Calculated properties

KHSe (R3m) by HSE -> calculated bandgap energy 3.70 eV
cubic AuCs4Cl3 (Pm-3m, cubic) by BEEF-vdW -> isotropic shear modulus μ (Hill approximation) 5.46 GPa, modulus of elasticity (Hill average) 13.91 GPa, elastic constant C11 23.98 GPa, elastic constant C12 3.47 GPa, elastic constant C44 3.48 GPa, Γ-point frequency of the computational cell's topmost phonon branch 91.86 cm^-1
cubic ordered GaSb0.75P0.25 (P-43m, cubic), uniaxial strain ε = -1.5% along [111] by HISS -> V/N 25.8 Å³ per atom
monoclinic La3NOSe2 (C2/m, monoclinic) by GGA-PBEsol -> average electron effective mass 0.70 m_0
trigonal CuW2CS2 (P3m1, trigonal) by GGA-PBEsol (remark: doubtful: the cell is unstable against strain in DFT) -> elastic constant C11 133.2 GPa, elastic constant C12 245.7 GPa, elastic constant C13 158.1 GPa, elastic constant C33 281.3 GPa, elastic constant C44 61.10 GPa
hexagonal GaTa2ZrC2 (P6_3mc, hexagonal) by r²SCAN -> electrical resistivity at 300 K 33.5 μΩ·cm
cubic Au4Si (Im-3m, cubic) by AM05 -> V/N 19.1 Å³ per atom
orthorhombic Ni6Zr2HfMg3 (Immm, orthorhombic) by GGA-PBEsol -> V/N 14.6 Å³ per atom